Calculations on the (112̄0) face of rhombohedral In₄AlAs₅ (R3m, #160) with r2SCAN+rVV10 yield an ionisation energy of 5.21 eV. Calculations on tetragonal Li₂BeSiSe₄ (I4̄, #82) with r2SCAN meta-GGA yield an energy separation to the next conduction band at the CBM of 0.59 eV, a minimum VB1–VB2 splitting over states near the VBM of 0.23 eV, a mh* along the lightest direction of 0.54 m₀, a hole effective mass in the heaviest direction of 0.89 m₀, a magnitude of the exchange splitting of the valence band edge of 0.00 eV and a splitting between the top two valence bands at the VBM of 0.29 eV. With r2SCAN, from the Fermi surface, we obtain for cubic FeRuIrGe (F4̄3m, #216) an average plasma frequency of 4.14 eV. Calculations on the (110) face of cubic ZrTaTc₂ (Fm3̄m, #225) with r2SCAN meta-GGA yield a WF of 4.36 eV. Calculations on Ca2Cd2As2Se (R-3m) with r2SCAN+rVV10 yield a magnetization M of 0.00 μ_B/atom. With r2SCAN meta-GGA, we obtain for NaZr3O2N2 (R-3m) a modulus of rigidity of 94 GPa and an E-modulus of 235 GPa. With r2SCAN+rVV10, we obtain for cubic Y₂GeS₄ (Fd3̄m, #227) a formation enthalpy of -1.71 eV/atom. With r2SCAN meta-GGA, we obtain for tetragonal LuB₂C₂ (P4/mbm, #127) a modulus of rigidity of 128 GPa and an E-modulus of 314 GPa. With HSE06, with r2SCAN's spin-orbit correction, we obtain for hexagonal KCuTe (P6₃/mmc, #194) (light: sun, lifetime: 1, gap: HSE06, bands: semilocal) a calculated absorber band gap in the cell of 1.63 eV. Calculations on trigonal FeAlN₂ (P3m1, #156) with r2SCAN meta-GGA yield a formation enthalpy of -0.82 eV/atom. Calculations on trigonal Li₁₁Ga₄C₂₄ (P3̄m1, #164) with r2SCAN+rVV10 yield an average surface energy of the equilibrium crystal shape of 0.61 J/m², a relative area of the most exposed facet family in the Wulff construction of 79 %, a flatness of the Wulff polyhedron of 6.84, a crystal elongation from the Wulff construction of 1, a sphericity of the equilibrium crystal shape of 0.53 and an E_form (5 nm NP) of 0.009 eV/atom. Calculations on KTi3Sb5 (P6/mmm) (elements: metals) with r2SCAN+rVV10 yield a lowest antisite pair formation energy of 1.66 eV.